Computed values

* TlCdInBr6 (P312), (11-20) surface, 7.0 Å film: HSE06 electron affinity 3.8 eV